Calculated properties

When Zn-doped tetragonal (P42/nmc) Hf0.5Zr0.5O2 with Zn on 3.12% of cation sites and compensating vacancies on 1.56% of O sites (epitaxial constraint: polar phase (001), biaxial strain 0%, orientation of lowest energy for this phase, 1 SQS, Zr16Hf15ZnO63) is calculated with r2SCAN+rVV10, the average bond length lav of Zn is 1.962 Å.
We ran r2SCAN + transition-state theory with a kT/h prefactor on a Si dangling bond back-bonded to three Si atoms near the HfSiO4/Si(001) interface (0.6 Å into the Si from interface 1, the upper (001) face of Si against HfSiO4, total charge 0, reaction: Si• + H2S → Si-SH + H) (remark: one path at one site in one model; a route with other bond changes is lower; the released atom ends up bonded, not free; an end point may not be fully relaxed; more than one step, with one saddle converged; not checked against measurements) and found that its zero-point-corrected log10 of the reverse reaction rate in s⁻¹ at 125 °C is 9.5 and its zero-point-corrected log10 of the reverse reaction rate in s⁻¹ at 400 °C is 11.1.
We ran r²SCAN on the Ta_Zr–Cl_O complex in monoclinic ZrO2 (most stable geometry for each charge state) (remark: the supercell may bias an open shell's anisotropy; not checked against measurements) and found that its formation energy shift per percent of tensile biaxial (001) strain, q = +1, at EF = EV is -165 meV/% and its first derivative of the defect formation energy with respect to tensile strain, [100] uniaxial stress, q = +1, Fermi level pinned at the top of the valence band is 31 meV/%.
We ran RPBE//rev-vdW-DF2 on H2O adsorbed on Ru(10-15) precovered with 1.2 dmpd per nm² (1.69 nm² cell, dmpd: 2,4-dimethylpentadienyl) (remark: the same calculation in rev-vdW-DF2 missed its lab check on clean surfaces) and found that its Ead (negative = bound) is -0.40 eV.
When a suspended (11-20)-oriented film, 1.13 nm in thickness, of MoP (P-6m2) (7 atomic planes, ordered array of 5.6 F adatoms per nm² on the upper surface) is calculated with RPBE on rescaled r2SCAN geometries (remark: functionals differ widely on its moments), the maximum atomic magnetic moment is 0.00 μ_B.
We ran RPBE on an ordered substitutional alloy with Co occupying 1/8 of the Ti sites in TiN (Fm-3m) (neutral Ti7CoN8 cell of symmetry Fm-3m, in tension along [100], other stresses relaxed) and found that its σ_true (tension, ε = 15%) is 25.9 GPa and its σ_true (tension, ε = 17.5%) is 25.1 GPa.
When the band of the antisymmetric Si-C stretch of CH3 bonded to Si (mixed with the rock of CH3 bonded to Si; one mode per cell) at the reacting site after the step SiMe3(NMe2) → SiMe3* + NMe2* on bare α-quartz SiO2(0001), closed by siloxane bridges (1.4 nm² cell) is calculated with GGA-PBEsol (remark: the product may have lower forms), the avg. bond length (stretching bonds) is 1.867 Å.
We ran transition-state theory with Eckart tunneling on PBE0-D3(BJ)//ωB97X-D3(BJ) on the gas-phase protolysis Al(CH3CH(CH3)O)(CH3)2 + PH3 → Al(CH3CH(CH3)O)(CH3)(PH2) + CH4 (remark: the same calculation in ωB97M-V missed its lab check on rates) and found that its log10 of the high-pressure-limit rate constant (cm³ molecule⁻¹ s⁻¹) at 100 °C is -25.8, its log10 of the high-pressure-limit rate constant (cm³ molecule⁻¹ s⁻¹) at 200 °C is -23.5, its log10 of the high-pressure-limit rate constant (cm³ molecule⁻¹ s⁻¹) at 300 °C is -21.9 and its log10 of the high-pressure-limit rate constant (cm³ molecule⁻¹ s⁻¹) at 400 °C is -20.7.
We ran PBEsol on r2SCAN geometries on a Rh_N center in TaN (P-6m2) (chemical potentials bounded by the elemental phases or spontaneous vacancy formation, competing compounds not considered) (remark: not checked against measurements) and found that its solution energy of Rh under Ta-rich conditions, relative to bulk Rh is 7.00 eV and its solution energy of Rh under N-rich conditions, relative to bulk Rh is 9.67 eV.
We ran HSE06 on r2SCAN geometries on an In atom (bonded to 5 O; 3.82 Å from the defect) at an O vacancy (charge 0; the missing O was bonded to 2 In, 1 Ga and 1 Zn; nearest metals Ga at 1.4 Å, In at 2.0 Å, In at 2.2 Å, Zn at 2.6 Å and Ga at 3.2 Å) in amorphous phase of In-Ga-Zn-O with 3:1:1 cation stoichiometry (remark: such values missed their lab check, which had only other elements; a learned potential made the glass; it may ionize in a larger cell; the sign means little, as η is near 1) and found that its quadrupole coupling constant C_Q of ¹¹⁵In is 314 MHz.
We ran r²SCAN on an O atom (bonded to 3 In and 1 Zn; 3.73 Å from the defect) at interstitial H (charge +1; as a hydroxyl; nearest metals In at 2.6 Å, In at 2.6 Å, Zn at 2.7 Å, In at 2.8 Å and In at 3.3 Å) in amorphous phase of In-Ga-Zn-O with 10:1:1 cation stoichiometry (remark: such values missed their lab check; a learned potential made the glass) and found that its nuclear quadrupole coupling constant C_Q of ¹⁷O is 2.24 MHz and its quadrupolar asymmetry is 0.83.
We ran TASK on interstitial hydrogen near the Al2O3/Si(001) heterointerface (1.0 Å on the a-Al2O3 side of interface 2, the lower (001) face of Si, +1 state bonded to 1 O, -1 state bonded to 1 Si) (remark: one site in one model; its depth differs with its charge; the same calculation in HSE06 missed its lab check) and found that its energy of the +1/-1 charge transition level above the valence-band maximum of silicon is 0.67 eV.